We ran r2SCAN on monoclinic Mg₃Hg₂ZnTe₆ in Cm and found that its direction-averaged hole mass mh (harmonic mean) is 0.276 m0.
We ran PBEsol on triclinic ordered Ba₀.₅Sr₀.₅AuO₄ in P1 (remark: doubtful) and found that its direction-averaged hole mass mh (harmonic mean) is 2.170 m0.